DFT results

Calculations on monoclinic (P21/c) ZrO2 with S on 3.12% of the anion sites (σ = 0, Zr32O62S2 supercell) with r²SCAN+rVV10 yield an effective coordination number of Zr of 6.6, a mean bond length of Zr of 2.152 Å, an effective coordination number of O of 3.4, a mean bond length of O of 2.149 Å, an effective coordination number of S of 3.6 and a mean bond length of S of 2.536 Å. Calculations on TiO2 (rutile phase, 16-f.u. supercell, 1 Ti replaced with Te) (stress-free, space group Cm, the ideal rutile cell's axes a ≤ b, single domain at 0 K and fixed strain) with PBEsol (remark: the same calculation in r2SCAN+rVV10 missed its lab check; functionals disagree on how polar it is; the cell is polar, so this may be a frozen ferroelectric's response; undoped rutile TiO2 comes out much too soft) yield a lowest principal static permittivity of 187, a middle principal static permittivity of 620 and a highest principal static permittivity of 780. Calculations on a slab model of the tetragonal ZrO2 (101) surface (P42/nmc, free-standing, 5 cation layers) (indexed with a = 3.6 Å, b = 3.6 Å, c = 5.2 Å, O adatoms in a peroxo configuration, 4 per 45 Å² cell on each face) with one-shot HSE06 on r²SCAN+rVV10 orbitals and geometries (remark: not checked against measurements; the k-mesh can miss a band edge) yield an ionisation energy (face with the higher vacuum level) of 8.30 eV, an ionisation energy (face with the lower vacuum level) of 8.16 eV, an electron affinity (face with the higher vacuum level) of 3.62 eV, an electron affinity (face with the lower vacuum level) of 3.47 eV and a calculated band gap (counting any surface states) of 4.68 eV. With rev-vdW-DF2, we obtain for an adlayer of MeCp on Ir(111) (1.03 nm² cell) (remark: not checked against measurements) a mean formation energy per adsorbate (1.0 per nm², against CH4(g) and H2(g)) of 4.09 eV, a mean formation energy per adsorbate (1.9 per nm², against CH4(g) and H2(g)) of 4.26 eV and a mean formation energy per adsorbate (2.9 per nm², against CH4(g) and H2(g)) of 4.58 eV. Calculations on the Si etch reaction in which OH⁻(aq) accompanied by N(CH3)4⁺(aq) cleaves the Si-Si bond of the model cluster Si(SiH3)F2-SiH3 (associative mechanism, 3 additional explicit waters, preformed etchant complex at 1 mol/L) with LC-ωPBE-D3(BJ)/SMD//B3LYP-D4 (remark: this method missed its lab check) yield a Gibbs energy barrier at 25 °C (largest rise from the reactants or any minimum reached first) of 56.3 kJ/mol and a log10 of the Eyring rate per bond in s⁻¹ (25 °C, 1 mol/L of preassociated etchant) of 2.9. With r²SCAN-D4//ωB97X-D3(BJ), we obtain for the gas-phase ion-pair formation e⁻ + GaMe2(tBu) → GaMe2⁻ + tBu⁺ + e⁻ (remark: not checked against measurements) a thermochemical threshold energy at 0 K of 8.31 eV. With r²SCAN-D4/SMD//B3LYP-D4, we obtain for Ta–O bond cleavage in TaO(OH)2-OTaO(OH)2 (a cluster model of Ta2O5) by H2O2 in aqueous solution with the reagent's O–O bond left intact (1 M etchant, 3 more waters treated explicitly, bond from the metal to the incoming group forms first) (remark: this method missed its lab check; in ωB97M-V/SMD it lies below a neighboring minimum, so is no barrier from that side; includes the metal's uptake of water; the metal may hold too few waters; forms with a further bridge, which can be much lower, were left out) a Gibbs energy of the second transition state relative to the separated reactants (H transfer, 25 °C) of -69.7 kJ/mol. With r2SCAN, we obtain for a Ga atom (bonded to 4 O at 1.83 to 1.86 Å) (the lower in coupling of 2 such) in amorphous InGaZnO4 with a low mass density of 5.53 g cm⁻³ (sample 4, generated by quenching, no defect introduced) (remark: such values missed their lab check; a learned potential made the glass) a quadrupole coupling C_Q of ⁷¹Ga of -12.1 MHz and a field-gradient asymmetry η of 0.54. Calculations on Vac_C–Vac_Si in 4H-SiC (space group P6_3mc) (4H polytype, charge -1, spin 1/2, on the quasi-cubic site of C and the quasi-cubic site of Si, about Cs symmetry, nucleus: Si with 4 C at 1.84 to 1.90 Å, 1.84 Å from the atom with the most spin) with HSE06 yield a net spin on the atom (in its Voronoi cell) of 0.010 electrons, a net s spin on the atom (in its PAW sphere) of -0.003 electrons, a net p spin on the atom (in its PAW sphere) of -0.008 electrons and a net d spin on the atom (in its PAW sphere) of 0.011 electrons. With rev-vdW-DF2, we obtain for SiF2CH3 dissociation into CH3 and SiF2 on the Si-terminated (011) surface of MnP-type RhSi (lattice axes b < a < c) (remark: this method missed its lab check) an activation barrier from the adsorbed reactant of 0.60 eV. Calculations on gaseous Hf(NH2)3 (name: triamidohafnium) with CCSD(T)//ωB97X-D3(BJ) (remark: not checked against measurements) yield a vertical ionization energy of 5.95 eV, an adiabatic ionization energy of 5.86 eV, a vertical electron affinity of 0.33 eV, an adiabatic electron affinity of 0.42 eV and an anion vertical detachment energy of 0.59 eV. With PBEsol + non-self-consistent spin-orbit coupling on rescaled r²SCAN geometries, we obtain for a free-standing 1.1 nm thick (100) film of CoSi (space group P213) (20 atomic layers, both faces Co/Si-terminated and cut 0.87 Å above the next Co/Si layer, 300 K, current along the more conductive in-plane <100> axis) (remark: not checked against measurements; functionals differ widely on its moments) a ballistic conductance per width (Fermi level shifted by -0.2 eV) of 4.16 G₀/nm, a ballistic conductance per width (Fermi level shifted by -0.1 eV) of 3.14 G₀/nm, a ballistic conductance per width (Fermi level shifted by +0.1 eV) of 4.34 G₀/nm and a ballistic conductance per width (Fermi level shifted by +0.2 eV) of 3.86 G₀/nm. With r²SCAN molecular dynamics, we obtain for the recoil ejection of Cl from the surface of initially bare TiN(100), then modified (N replaced by 3 Cl: 1.4 per nm²) (single recoil event of 4.784 eV, Cl knocked outward at 0° to the surface normal, starting 0.95 Å below the highest atom, 4 Cl-Ti bonds to the substrate, 0.71 nm² supercell at 0 K) (remark: the fragment may still share charge with the slab where its flight was stopped) a magnetic moment within the Cl's atomic spheres (at 10.17 fs) of 0.00 μB, a magnetic moment within the Cl's atomic spheres (at 21.81 fs) of 0.00 μB, a magnetic moment within the Cl's atomic spheres (at 35.2 fs) of 0.00 μB, a magnetic moment within the Cl's atomic spheres (at 48.24 fs) of 0.00 μB, a magnetic moment within the Cl's atomic spheres (at 65.08 fs) of 0.00 μB and a magnetic moment within the Cl's atomic spheres (at 87.53 fs) of 0.00 μB. Calculations on the elementary step CNH* + * → CN* + H* on C54-TiSi2(111) with Si termination with harmonic transition-state theory on optB88-vdW//rev-vdW-DF2 (remark: the same calculation in rev-vdW-DF2 missed its lab check on barriers; the surface itself rearranges) yield a log10 of the forward rate constant in s⁻¹ (200 °C) of 3.6, a log10 of the forward rate constant in s⁻¹ (300 °C) of 5.3, a log10 of the forward rate constant in s⁻¹ (400 °C) of 6.5 and a log10 of the backward rate constant in s⁻¹ (300 °C, per site at unit coverages) of 4.0. With RPBE, we obtain for CaF2 (space group Fm-3m) (fluorite structure, uniaxial tension along [100], all other stress components relaxed) (remark: past the first instability in r2SCAN) a true tensile stress (at 27.5% tensile strain) of 26.3 GPa, a true tensile stress (at 30% tensile strain) of 27.6 GPa, a true tensile stress (at 32.5% tensile strain) of 28.7 GPa, a true tensile stress (at 35% tensile strain) of 29.7 GPa, a true tensile stress (at 37.5% tensile strain) of 30.5 GPa and a true tensile stress (at 40% tensile strain) of 31.1 GPa. Calculations on chlorine loss from adsorbed MoO2Cl2 (MoO2Cl2* → MoO2Cl* + Cl*) on the Mo/Si-terminated (110) slab of tetragonal MoSi2 with optB88-vdW//rev-vdW-DF2 (remark: the same calculation in rev-vdW-DF2 missed its lab check; it probably has a faster way to split) yield an activation barrier from the adsorbed reactant of 0.31 eV and an energy of the transition state relative to the gas-phase reactant of -3.43 eV. With r²SCAN ΔSCF on HSE06 geometries, we obtain for a Si atom (bonded to 4 Si at 2.32 to 2.34 Å; 2.8 Å from the defect's centre; 7.7 Å into the Si from the interface) at interstitial H (charge +1; 8.1 Å into the Si from the interface) in a stack of SiO2-covered Si(001) strained by 1.5% in biaxial compression (remark: atoms' shifts narrowly missed their lab check; one small model of the interface; the frozen core made Si's shifts 12% too large in test molecules) a core-level Si 2p binding-energy shift (relative to the mean line inside the Si without the defect) of 0.34 eV. Calculations on the reaction Si(nPr)(OMe)3 → Si(nPr)(OMe)2* + OMe* (Si(nPr)(OMe)3 = trimethoxy(propyl)silane) on clean Mo(110) (1.12 nm² supercell) with rev-vdW-DF2//r²SCAN+rVV10 (remark: r2SCAN+rVV10 missed its lab check on barriers; a lower path may exist) yield a transition-state energy (relative to the separated reactants) of -1.93 eV and a largest barrier from a minimum on the path itself of 0.05 eV. With PBEsol, we obtain for NiHfSi (space group Pnma) (relaxed using the r2SCAN functional, b the shortest axis and c the longest) a mean Fermi velocity of 2.59 ×10⁵ m/s. Calculations on Pt2Ca (space group P6_3/mmc) with r2SCAN yield a lattice constant a of 5.397 Å and a lattice constant c of 8.918 Å. Calculations on the reaction RhCp(CO)2(g) + 5/2 O3(g) → Rh(s) + 3/4 CpH(g) + CO2(g) + 9/4 CO(g) + 5/2 O2(g) + 1/4 H2O(g) with CCSD(T) with measured sublimation enthalpies yield a reaction enthalpy at 298 K of -8.35 eV. Calculations on an isolated neutral N–In atom pair (lowest-energy electronic solution found, vs. two non-interacting atoms) with scalar-relativistic Hartree-Fock (remark: not checked against measurements) yield an interaction energy (1.6 Å apart) of 4.012 eV, an interaction energy (1.8 Å apart) of 1.239 eV and an interaction energy (2 Å apart) of 0.020 eV. With r2SCAN, we obtain for Pca2₁ Hf0.5Zr0.5O2 with 3.12% Mg on cation sites, compensated by vacancies on 1.56% of O sites (σ = 0, Zr16Hf15MgO63 SQS (one configuration), monodomain, direction 1 = longest axis, direction 3 = +P defined from the fluorite structure) (remark: not checked against measurements) a piezoelectric constant d33 of -1.4 pm/V, a piezoelectric constant d31 of -3.6 pm/V, a piezoelectric constant d32 of -2.5 pm/V, a piezoelectric constant d15 of -3.6 pm/V, a piezoelectric constant d24 of 7.9 pm/V and a piezoelectric constant d33,f of a clamped film (along c) of -3.11 pm/V. Calculations on SiH3(NMe2) adsorbed on Si(110), with one H on each top Si atom (coverage 0.80 × 10¹⁴ cm⁻², molecular state) with r²SCAN+rVV10 yield a net Bader charge on the adsorbate of 0.00 e and a vacuum level shift on adsorption of -0.13 eV.